With DFT (r2SCAN), we obtain for Br12KLi3Zr2 (C2) an E_form of -1.70 eV atom⁻¹.
With DFT (r2SCAN), we obtain for RhTc3 (P63/mmc) a shear modulus G of 164 GPa and a Young's modulus (Y) of 417 GPa.
Calculations on Ni2Re3Ta2W2 (I4/mmm) with DFT (r2SCAN) yield a compression modulus of 304 GPa.
With DFT (r2SCAN), we obtain for BaPPd (P63/mmc) a net spin moment of 0.00 μB per atom.
Calculations on Au3Bi2CsK2 (R-3m) with hybrid DFT (HSE06) yield a calculated bandgap energy of 1.20 eV.
With DFT (r2SCAN), we obtain for SrNiO3 (strontium nickelate) (Pnma) an E_form of -1.95 eV atom⁻¹.
Calculations on Br7SeTi3 (P3m1) with r2SCAN+rVV10 yield a volume of 25.9 Å³ per atom.
Calculations on CoCrF6Na (R3) with DFT (PBE) yield a volume of 13.0 Å³ per atom.
With PBEsol+U+V (U and V by linear response), we obtain for As3GaLi4Mn (Pmmn) (element: Mn) a largest magnetic moment on any atom calculated with PBEsol+U+V of 4.29 μB.
With DFT (r2SCAN), we obtain for Mn2Se4Sn (Cmmm) a density ρ of 5.59 g/cm³, a decomposition energy (negative if stable) of 20 meV/atom and an E_coh per atom of 3.53 eV atom⁻¹.
With DFT (r2SCAN), we obtain for IMoS (P-1) a volume of 25.0 Å³ per atom.
With DFT (PBE), we obtain for LaSn (P4/mmm) a net spin moment of 0.00 μB per atom.
Calculations on RuPS (P21/c) (start: r²SCAN) with GW (G0W0 from r2SCAN) yield a calculated bandgap energy of 1.76 eV.
With r2SCAN+U+rVV10, we obtain for Br7K3Mn2 (P63) a density ρ of 3.38 g/cm³ and a decomposition energy (negative if stable) of 25 meV/atom.
Calculations on In12Ir5 (P4/mmm) with DFT (r2SCAN) yield a decomposition energy (negative if stable) of 24 meV/atom.
With hybrid DFT (HSE06), we obtain for HfAuAl (F-43m) a calculated bandgap energy of 0.94 eV.